First-principles data

A H_{i}^0 center in chromium nickel antimonide CrNi6Sb (P4/mmm, tetragonal) (32-atom supercell, referenced to the pure elements) was studied in PET-OMat-S (machine-learned potential), where its formation energy equals -0.11 eV.

Within PET-MAD-S 1.6 (machine-learned potential), a v_{Ru}^0 center in Nb-Mo-Ru compound Nb2MoRu (P4/mmm, tetragonal) (32-atom supercell, referenced to the pure elements) is found to have a formation energy of 2.60 eV.

Within r²SCAN, a v_{Nb}^0 center in Ti-Nb-Sn compound Ti2NbSn (P4/mmm, tetragonal) (32-atom supercell, referenced to the pure elements) is found to have a formation energy of 1.78 eV.

Within MACE-MPA-0 (machine-learned potential), a Ga_{Sb}^0 center in In2GaPSb2 (I-4m2, tetragonal) (30-atom supercell, referenced to the pure elements) is found to have a formation energy of 0.62 eV.